First-principles data

crystal & symmetry & system & functional & remark & result \\
\hline
BaZrS3 & P63/mmc & - & r2SCAN+SOC & doubtful: the gap is so narrow that the bands may be inverted & harmonic mean of the directional hole effective masses 1.355 m_0 \\
In$_2$Ba$_3$O$_3$S$_3$ & Imm2 & - & DFT (PBEsol) & - & harmonic mean of the directional hole effective masses 1.183 m_0 \\
In$_2$Sc$_2$YN$_5$ & R-3m & +1.6% (0001) biaxial strain & DFT (PBE) & - & harmonic mean of the directional hole effective masses 0.423 m_0 \\
MnBiS$_3$ & C2/m & +2.25% (010) biaxial strain & rev-vdW-DF2 & doubtful & harmonic mean of the directional hole effective masses 0.972 m_0 \\
Al$_3$AsSb$_2$ & P3m1 & -3% equibiaxial strain in (10-10), other strain components zero & PBE+D3 & - & harmonic mean of the directional hole effective masses 0.211 m_0 \\
TiSnPb$_2$O$_6$ & P4/mmm & - & r2SCAN+rVV10 & doubtful: the differences between the cells may be largely numerical noise or rounding & harmonic mean of the directional hole effective masses 0.526 m_0 \\
InSc$_7$N$_8$ & Cmmm & - & DFT (r2SCAN) & - & harmonic mean of the directional hole effective masses 0.395 m_0 \\
CdZn$_4$MgS$_6$ & C2 & - & PBE+D3 & - & harmonic mean of the directional hole effective masses 0.409 m_0 \\
kyawthuite (BiSbO$_4$) & - & +3.6% [010]/[001] shear strain & DFT (PBEsol) & doubtful & harmonic mean of the directional hole effective masses 3.051 m_0 \\
Rb5CuSe3 & P-62m & +1% biaxial strain in the (11-20) plane & DFT (PBEsol) & doubtful & harmonic mean of the directional hole effective masses 2.695 m_0 \\
MoWSe$_2$Te$_2$ & P-6m2 & - & LDA (VWN) & - & harmonic mean of the directional hole effective masses 0.627 m_0 \\
WCs$_4$TeO$_6$ & P3 & +2.25% [1-100]/[11-20] shear strain & DFT (LDA) & doubtful & harmonic mean of the directional hole effective masses 1.268 m_0 \\
PbScSbBr$_2$ & P-6m2 & - & rVV10 & doubtful & harmonic mean of the directional hole effective masses 1.302 m_0 \\
Zn$_4$S$_3$Te & Cm & at a pressure of 4 GPa & DFT (PBE) & doubtful & harmonic mean of the directional hole effective masses 0.343 m_0 \\
Ge$_3$Si$_{13}$ & Cm & -2% [100] uniaxial strain & DFT (PBE) & - & harmonic mean of the directional hole effective masses 0.202 m_0; E$_{strain}$ 4.315 meV atom⁻¹; uniaxial stress σ (positive in tension) -3.321 GPa \\
Ba2YNbO6 & Fm-3m & +0.75% biaxial strain in the (001) plane & DFT (PBE) & doubtful & harmonic mean of the directional hole effective masses 1.415 m_0 \\